Simulation summary

compound  space group  system  method  remark  result
Mg₂La₃Ag  P4/mmm, no. 123  -  hybrid DFT (HSE06)  -  formation energy -0.21 eV/atom
Ga₄SnAs₂Se  I4̄2m, no. 121  -  PET-MAD-S 1.6 (machine-learned potential)  -  formation energy -0.32 eV/atom
Cu2Co2PtNi  P4/mmm  -  DFT (r2SCAN)  -  lowest q = 0 optical phonon frequency ν_opt (minus sign if imaginary) 79.17 1/cm
Zn₂Sc₃InO₈  R3̄m, no. 166  -  sX-LDA  -  theoretical band gap 4.50 eV
SnSiO4  I-4  at 7.5 GPa  DFT (PBEsol)  without LO-TO splitting  highest optical phonon frequency at Γ 928 1/cm
half-Heusler TaRhSn  -  -  MS-PBEl  -  average volume per atom 19.3 Å3/atom
Ga₂Al₅P₄Sb₃  R3m, no. 160  -  PET-OMat-S (machine-learned potential)  -  elastic stiffness constant C44 29.86 GPa; VRH Poisson's ratio 0.266; Vickers hardness (empirical model) 5.096 GPa; longitudinal sound speed in the polycrystalline material 5.356 km/s; speed of sound (shear waves, polycrystal) 3.026 km/s; Θ_D (elastic) 344.7 K
Hg₂SnSiP₄  I4̄, no. 82  -  N12  without LO-TO splitting  highest optical phonon frequency at Γ 459 1/cm
Nb₄WCN₄  P6̄m2, no. 187  -  PBEsol+DMFT  -  theoretical band gap 0.00 eV
K₂CdPbO₄  I4̄2m, no. 121  -  DFT (PBEsol)  -  elastic stiffness constant C11 53.60 GPa; elastic stiffness constant C12 57.11 GPa; elastic stiffness constant C13 45.91 GPa; elastic stiffness constant C33 94.77 GPa; elastic stiffness constant C44 0.83 GPa
CsTaAs2  I-42d  -  DFT (r2SCAN)  doubtful: the gap is so narrow that the bands may be inverted  effective mass of electrons 0.36 m_0
SrPdRhGe2  I-4m2  -  DFT (PBEsol)  -  compression modulus 88 GPa